Simulation summary

formula  space group  system  theory  result
CuMgInTe3  Cm, monoclinic  -  r2SCAN  max. principal κ_L (300 K, BTE, r2SCAN) 7.35 W m-1 K-1; κ_L(isotopically pure)/κ_L(natural) − 1 (r2SCAN, 300 K) 1.68 %
chalcopyrite CuGaTe2  -  temperature: 600, carriers: electrons, doping: 19  AMSET, without screening, in r²SCAN with spin-orbit coupling  S (AMSET, n_e = 10¹⁹ cm⁻³, T = 600 K) -259 uV/K